Calculations on an O atom (bonded to 1 In and 3 Zn; 2.56 Å from the defect) at an O vacancy (charge +2; the missing O was bonded to 1 In, 2 Ga and 1 Zn; nearest metals Ga at 2.1 Å, In at 2.2 Å, Ga at 2.3 Å, Zn at 2.4 Å and Ga at 3.6 Å) in amorphous InGaZnO4 quenched at 270 K/ps with LAK on r²SCAN geometries (remark: such values missed their lab check; a learned potential made the glass) yield a nuclear quadrupole coupling constant C_Q of ¹⁷O of 2.04 MHz.